First-principles data

Task: estimate the transition-state theory on optB88-vdW//r2SCAN+rVV10 result for the reaction aniline → NHPh* + H* (by N-H scission, opening one of the surface's Si-O bonds) on dried amorphous SiO2, with strained, exposed Si and 1.4 free OH per nm² (1.45 nm² cell, gas at 10 Pa) (remark: r2SCAN+rVV10 missed its lab check on sticking probabilities; one patch of a glass that a learned potential made; the product can fall back, so it assumes a further step that takes 1 s; the slab has a lower form).
Answer: log10 of the net rate per site in s⁻¹, ignoring competing reactions (150 °C) 2.9, log10 of the net rate per site in s⁻¹, ignoring competing reactions (250 °C) 2.4, log10 of the net rate per site in s⁻¹, ignoring competing reactions (350 °C) 1.8 and log10 of the net rate per site in s⁻¹, ignoring competing reactions (450 °C) -0.2